the reaction Ir(C2H4)2(Cp)* → Ir(C2H4)(Cp)* + C2H4* on Ir(211) | rev-vdW-DF2 (remark: it probably has a faster way to split) | Ir-C bond length in the transition state (breaking bond) 2.53 angstrom | magnitude of the imaginary vibrational wavenumber at the saddle point, slab kept rigid 73 cm^-1 | net Bader charge on the adsorbate in the activated complex 0.11 e | change in forward activation energy on including zero-point energy 0.02 eV